DFT-r2SCAN gives CuAu8Ga2 (C2/m) a zz component of the Cu electric-field-gradient tensor in its principal axis system of 4.23 ×10²¹ V/m², a copper electric field gradient (EFG) asymmetry parameter of 0.16, a magnitude of e²qQ/h at the Cu site of 22.5 MHz, a highest NQR transition frequency for Cu of 11.3 MHz, a zz component of the Ga electric-field-gradient tensor in its principal axis system of -7.67 ×10²¹ V/m² and a gallium electric field gradient (EFG) asymmetry parameter of 0.41.
DFT-r2SCAN gives BaNb$_8$O$_{14}$ (Pbam, no. 55) a zz component of the Ba electric-field-gradient tensor in its principal axis system of -5.24 ×10²¹ V/m², a barium electric field gradient (EFG) asymmetry parameter of 0.31, a magnitude of e²qQ/h at the Ba site of 29.9 MHz and a highest NQR transition frequency for Ba of 15.2 MHz.
DFT-r2SCAN predicts that NaC$_3$O$_3$N$_3$H$_3$Cl (P6$_3$/mmc, no. 194) has a zz component of the Na electric-field-gradient tensor in its principal axis system of -0.173 ×10²¹ V/m², a sodium electric field gradient (EFG) asymmetry parameter of 0.00, a magnitude of e²qQ/h at the Na site of 0.436 MHz, a highest NQR transition frequency for Na of 0.218 MHz, a zz component of the C electric-field-gradient tensor in its principal axis system of 2.73 ×10²¹ V/m² and a carbon electric field gradient (EFG) asymmetry parameter of 0.48.
DFT-r2SCAN gives HfTa$_2$B$_6$ (P6/mmm, no. 191) a zz component of the Hf electric-field-gradient tensor in its principal axis system of 7.63 ×10²¹ V/m², a hafnium electric field gradient (EFG) asymmetry parameter of 0.00, a magnitude of e²qQ/h at the Hf site of 622 MHz, a highest NQR transition frequency for Hf of 133 MHz, a zz component of the Ta electric-field-gradient tensor in its principal axis system of 11.2 ×10²¹ V/m² and a tantalum electric field gradient (EFG) asymmetry parameter of 0.00.
DFT-r2SCAN gives Co2VSi (P4/mmm) a zz component of the Co electric-field-gradient tensor in its principal axis system of -1.47 ×10²¹ V/m², a cobalt electric field gradient (EFG) asymmetry parameter of 0.00, a magnitude of e²qQ/h at the Co site of 14.9 MHz, a highest NQR transition frequency for Co of 3.19 MHz, a zz component of the V electric-field-gradient tensor in its principal axis system of 2.22 ×10²¹ V/m² and a vanadium electric field gradient (EFG) asymmetry parameter of 0.00.
DFT-r2SCAN predicts that Ti$_2$ZnGe$_3$ (Amm2, no. 38) has a zz component of the Zn electric-field-gradient tensor in its principal axis system of 0.38 ×10²¹ V/m², a zinc electric field gradient (EFG) asymmetry parameter of 0.70, a magnitude of e²qQ/h at the Zn site of 1.11 MHz and a highest NQR transition frequency for Zn of 0.308 MHz.
DFT-r2SCAN gives SrPdAg4 (F-43m) a zz component of the Sr electric-field-gradient tensor in its principal axis system of 0.00 ×10²¹ V/m², a zz component of the Pd electric-field-gradient tensor in its principal axis system of 0.00 ×10²¹ V/m², a zz component of the Ag electric-field-gradient tensor in its principal axis system of -9.90 ×10²¹ V/m² and a silver electric field gradient (EFG) asymmetry parameter of 0.00.
DFT-r2SCAN gives Fe$_5$NiIr$_4$ (P4/mmm, no. 123) a zz component of the Ni electric-field-gradient tensor in its principal axis system of 1.13 ×10²¹ V/m², a nickel electric field gradient (EFG) asymmetry parameter of 0.01, a magnitude of e²qQ/h at the Ni site of 4.41 MHz and a highest NQR transition frequency for Ni of 2.20 MHz.
r²SCAN+rVV10 gives C$_5$H$_{10}$N$_2$O$_5$ (C2/c, no. 15) a zz component of the N electric-field-gradient tensor in its principal axis system of -7.83 ×10²¹ V/m², a nitrogen electric field gradient (EFG) asymmetry parameter of 0.33, a magnitude of e²qQ/h at the N site of 3.87 MHz and a highest NQR transition frequency for N of 3.22 MHz.
DFT-r2SCAN gives Bi2ScInO6 (R3) a zz component of the Sc electric-field-gradient tensor in its principal axis system of 2.38 ×10²¹ V/m², a scandium electric field gradient (EFG) asymmetry parameter of 0.00, a magnitude of e²qQ/h at the Sc site of 12.7 MHz, a highest NQR transition frequency for Sc of 2.72 MHz, a zz component of the In electric-field-gradient tensor in its principal axis system of 5.53 ×10²¹ V/m² and an indium electric field gradient (EFG) asymmetry parameter of 0.00.
r²SCAN+rVV10 gives BaYCuTe$_2$S (Cmcm, no. 63) a zz component of the Ba electric-field-gradient tensor in its principal axis system of 2.32 ×10²¹ V/m², a barium electric field gradient (EFG) asymmetry parameter of 0.16, a magnitude of e²qQ/h at the Ba site of 13.2 MHz, a highest NQR transition frequency for Ba of 6.64 MHz, a zz component of the Y electric-field-gradient tensor in its principal axis system of -1.22 ×10²¹ V/m² and an yttrium electric field gradient (EFG) asymmetry parameter of 0.50.
DFT-r2SCAN predicts that Ca$_3$LaZn$_8$ (R3m, no. 160) has a zz component of the La electric-field-gradient tensor in its principal axis system of -1.60 ×10²¹ V/m², a lanthanum electric field gradient (EFG) asymmetry parameter of 0.00, a magnitude of e²qQ/h at the La site of 7.97 MHz and a highest NQR transition frequency for La of 1.71 MHz.
r²SCAN+rVV10 gives Tl$_2$GeBrCl$_3$ (I4mm, no. 107) a zz component of the Ge electric-field-gradient tensor in its principal axis system of -0.176 ×10²¹ V/m², a germanium electric field gradient (EFG) asymmetry parameter of 0.00, a magnitude of e²qQ/h at the Ge site of 0.833 MHz, a highest NQR transition frequency for Ge of 0.139 MHz, a zz component of the Br electric-field-gradient tensor in its principal axis system of 10.3 ×10²¹ V/m² and a bromine electric field gradient (EFG) asymmetry parameter of 0.00.
r²SCAN+rVV10 predicts that CsRbGeSe$_2$S (C2/m, no. 12) has a zz component of the Cs electric-field-gradient tensor in its principal axis system of 4.66 ×10²¹ V/m², a cesium electric field gradient (EFG) asymmetry parameter of 0.41, a magnitude of e²qQ/h at the Cs site of 0.387 MHz, a highest NQR transition frequency for Cs of 0.081 MHz, a zz component of the Rb electric-field-gradient tensor in its principal axis system of 3.01 ×10²¹ V/m² and a rubidium electric field gradient (EFG) asymmetry parameter of 0.45.
DFT-r2SCAN gives Y2Sc3S6 (C2/m) a zz component of the Y electric-field-gradient tensor in its principal axis system of -0.60 ×10²¹ V/m² and an yttrium electric field gradient (EFG) asymmetry parameter of 0.85.
DFT-r2SCAN predicts that ScCr$_2$B$_6$ (P6/mmm, no. 191) has a zz component of the Sc electric-field-gradient tensor in its principal axis system of 0.13 ×10²¹ V/m², a scandium electric field gradient (EFG) asymmetry parameter of 0.00, a magnitude of e²qQ/h at the Sc site of 0.696 MHz, a highest NQR transition frequency for Sc of 0.149 MHz, a zz component of the Cr electric-field-gradient tensor in its principal axis system of 1.99 ×10²¹ V/m² and a chromium electric field gradient (EFG) asymmetry parameter of 0.00.
DFT-r2SCAN predicts that Y$_2$MgIn$_2$ (P4/mbm, no. 127) has a zz component of the Y electric-field-gradient tensor in its principal axis system of -4.94 ×10²¹ V/m², an yttrium electric field gradient (EFG) asymmetry parameter of 0.60, a zz component of the Mg electric-field-gradient tensor in its principal axis system of 0.69 ×10²¹ V/m², a magnesium electric field gradient (EFG) asymmetry parameter of 0.00, a magnitude of e²qQ/h at the Mg site of 3.30 MHz and a highest NQR transition frequency for Mg of 0.989 MHz.
DFT-r2SCAN predicts that Co2ZnB (C2/m) has a zz component of the Zn electric-field-gradient tensor in its principal axis system of -3.72 ×10²¹ V/m², a zinc electric field gradient (EFG) asymmetry parameter of 0.19, a magnitude of e²qQ/h at the Zn site of 11.0 MHz, a highest NQR transition frequency for Zn of 3.27 MHz, a zz component of the B electric-field-gradient tensor in its principal axis system of 0.37 ×10²¹ V/m² and a boron electric field gradient (EFG) asymmetry parameter of 0.13.
r²SCAN+rVV10 gives C$_4$H$_9$Br$_3$FMnN (P2$_1$, no. 4) a zz component of the N electric-field-gradient tensor in its principal axis system of 1.59 ×10²¹ V/m², a nitrogen electric field gradient (EFG) asymmetry parameter of 0.74, a magnitude of e²qQ/h at the N site of 0.788 MHz, a highest NQR transition frequency for N of 0.737 MHz, a zz component of the Mn electric-field-gradient tensor in its principal axis system of 0.87 ×10²¹ V/m² and a manganese electric field gradient (EFG) asymmetry parameter of 0.70.
DFT-r2SCAN predicts that RuSbTe (Pmn2$_1$, no. 31) has a zz component of the Ru electric-field-gradient tensor in its principal axis system of 7.65 ×10²¹ V/m², a ruthenium electric field gradient (EFG) asymmetry parameter of 0.65, a magnitude of e²qQ/h at the Ru site of 85.1 MHz, a highest NQR transition frequency for Ru of 23.9 MHz, a zz component of the Sb electric-field-gradient tensor in its principal axis system of -29.5 ×10²¹ V/m² and an antimony electric field gradient (EFG) asymmetry parameter of 0.72.
r²SCAN+rVV10 predicts that RbNbOBr$_2$Cl$_2$ (C2, no. 5) has a zz component of the Br electric-field-gradient tensor in its principal axis system of 20.4 ×10²¹ V/m², a bromine electric field gradient (EFG) asymmetry parameter of 0.36, a magnitude of e²qQ/h at the Br site of 152 MHz, a highest NQR transition frequency for Br of 77.8 MHz, a zz component of the Cl electric-field-gradient tensor in its principal axis system of 8.27 ×10²¹ V/m² and a chlorine electric field gradient (EFG) asymmetry parameter of 0.49.
r²SCAN+U predicts that RbPu$_2$Cl$_5$ (I4/mcm, no. 140) has a zz component of the Rb electric-field-gradient tensor in its principal axis system of 0.146 ×10²¹ V/m², a rubidium electric field gradient (EFG) asymmetry parameter of 0.00, a magnitude of e²qQ/h at the Rb site of 0.470 MHz and a highest NQR transition frequency for Rb of 0.235 MHz.
DFT-r2SCAN gives CaMg$_2$Rh (Cmcm, no. 63) a zz component of the Ca electric-field-gradient tensor in its principal axis system of 3.26 ×10²¹ V/m², a calcium electric field gradient (EFG) asymmetry parameter of 0.77, a magnitude of e²qQ/h at the Ca site of 3.21 MHz, a highest NQR transition frequency for Ca of 0.645 MHz, a zz component of the Mg electric-field-gradient tensor in its principal axis system of 1.28 ×10²¹ V/m² and a magnesium electric field gradient (EFG) asymmetry parameter of 0.61.
DFT-r2SCAN gives SrNiGeN (P4/nmm, no. 129) a zz component of the N electric-field-gradient tensor in its principal axis system of 2.25 ×10²¹ V/m², a nitrogen electric field gradient (EFG) asymmetry parameter of 0.00, a magnitude of e²qQ/h at the N site of 1.11 MHz and a highest NQR transition frequency for N of 0.834 MHz.
DFT-r2SCAN gives Rb$_3$AgNp$_2$O$_9$ (P$\bar{3}$m1, no. 164) a zz component of the Ag electric-field-gradient tensor in its principal axis system of -1.15 ×10²¹ V/m² and a silver electric field gradient (EFG) asymmetry parameter of 0.00.
DFT-r2SCAN gives FePd$_5$As (P4/mmm, no. 123) a zz component of the Fe electric-field-gradient tensor in its principal axis system of 3.67 ×10²¹ V/m², an iron electric field gradient (EFG) asymmetry parameter of 0.00, a zz component of the As electric-field-gradient tensor in its principal axis system of 0.45 ×10²¹ V/m², an arsenic electric field gradient (EFG) asymmetry parameter of 0.00, a magnitude of e²qQ/h at the As site of 3.37 MHz and a highest NQR transition frequency for As of 1.69 MHz.
DFT-r2SCAN predicts that Ti$_3$Fe$_2$In (P4/mmm, no. 123) has a zz component of the Fe electric-field-gradient tensor in its principal axis system of 0.99 ×10²¹ V/m², an iron electric field gradient (EFG) asymmetry parameter of 0.00, a zz component of the In electric-field-gradient tensor in its principal axis system of -4.34 ×10²¹ V/m², an indium electric field gradient (EFG) asymmetry parameter of 0.00, a magnitude of e²qQ/h at the In site of 81.0 MHz and a highest NQR transition frequency for In of 13.5 MHz.
DFT-r2SCAN predicts that CaScIrO$_6$ (P$\bar{3}$1c, no. 163) has a zz component of the Ca electric-field-gradient tensor in its principal axis system of -0.38 ×10²¹ V/m², a calcium electric field gradient (EFG) asymmetry parameter of 0.00, a magnitude of e²qQ/h at the Ca site of 0.377 MHz, a highest NQR transition frequency for Ca of 0.081 MHz, a zz component of the Sc electric-field-gradient tensor in its principal axis system of 1.52 ×10²¹ V/m² and a scandium electric field gradient (EFG) asymmetry parameter of 0.00.
DFT-r2SCAN predicts that BaRh$_2$BiSb (P2$_1$/m, no. 11) has a zz component of the Ba electric-field-gradient tensor in its principal axis system of 2.66 ×10²¹ V/m², a barium electric field gradient (EFG) asymmetry parameter of 0.45, a magnitude of e²qQ/h at the Ba site of 15.2 MHz, a highest NQR transition frequency for Ba of 7.83 MHz, a zz component of the Bi electric-field-gradient tensor in its principal axis system of -41.8 ×10²¹ V/m² and a bismuth electric field gradient (EFG) asymmetry parameter of 0.04.
DFT-r2SCAN predicts that Zr4CoN2 (Cmcm) has a zz component of the Co electric-field-gradient tensor in its principal axis system of 7.09 ×10²¹ V/m², a cobalt electric field gradient (EFG) asymmetry parameter of 0.74, a magnitude of e²qQ/h at the Co site of 72.0 MHz, a highest NQR transition frequency for Co of 14.5 MHz, a zz component of the N electric-field-gradient tensor in its principal axis system of -0.35 ×10²¹ V/m² and a nitrogen electric field gradient (EFG) asymmetry parameter of 0.09.
DFT-r2SCAN predicts that Hf4ZnGeC2 (P-6m2) has a zz component of the Zn electric-field-gradient tensor in its principal axis system of -12.5 ×10²¹ V/m², a zinc electric field gradient (EFG) asymmetry parameter of 0.00, a magnitude of e²qQ/h at the Zn site of 36.8 MHz, a highest NQR transition frequency for Zn of 11.0 MHz, a zz component of the Ge electric-field-gradient tensor in its principal axis system of -21.0 ×10²¹ V/m² and a germanium electric field gradient (EFG) asymmetry parameter of 0.00.
DFT-r2SCAN predicts that Y$_2$MnAl$_3$ (R$\bar{3}$m, no. 166) has a zz component of the Y electric-field-gradient tensor in its principal axis system of 3.76 ×10²¹ V/m², an yttrium electric field gradient (EFG) asymmetry parameter of 0.00, a zz component of the Mn electric-field-gradient tensor in its principal axis system of -0.60 ×10²¹ V/m², a manganese electric field gradient (EFG) asymmetry parameter of 0.00, a magnitude of e²qQ/h at the Mn site of 4.83 MHz and a highest NQR transition frequency for Mn of 1.45 MHz.